Computed values

formula	space group	case	functional	remark	theoretical widest band gap in the vicinity of the Fermi level [eV]	theoretical E_LUMO − E_HOMO [eV]	net μ_spin per cell [μ_B]	highest spin moment of any atom [μ_B]
Ni2B2ClF9	P1	close pair	HSE06	not the ground state	4.620	4.620	8	1.810